{"compound": "Mg₂AgInSe₄(010)", "space_group": "Cm", "system": "8.5 Å thick layer", "method": "hybrid DFT (HSE06)", "surface energy γ [J m⁻²]": 0.35}
{"compound": "WC-type niobium(III) nitride", "system": "point defect Fe_{Nb}, 1 of 18 replaced", "method": "DFT (r2SCAN)", "substitution energy [eV]": 2.78}
{"compound": "BaLaAl2Ge2", "space_group": "P-3m1", "system": "(11-20) surface, 6.4 Å film", "method": "DFT (PBEsol)", "calculated energy gap [eV]": 0.00}
{"compound": "Ta₃Nb₂TiC₆", "space_group": "P1", "system": "point defect Cᵢ⁰, 24 atoms per supercell, pure elements as reference", "method": "SevenNet-l3i5 (machine-learned potential)", "ΔEf [eV]": 4.56}